Simulation summary

| Crystal | Space group | Case | Functional | Remark | Theoretical Eg [eV] |
|---|---|---|---|---|---|
| rhombohedral InGaAsSb (11-20) | R3m | 6.5 Å film | PBEsol | doubtful: the gap is so narrow that the bands may be crossed or inverted | 0.05 |
| Ti2Ag | I4/mmm | (101) surface, 11.4 Å film | WC | - | 0.00 |
| In2SeS | Pmn21 | - | PBEsol | - | 0.55 |
| monoclinic HfZrIn2 | P21/m | - | LDA | - | 0.00 |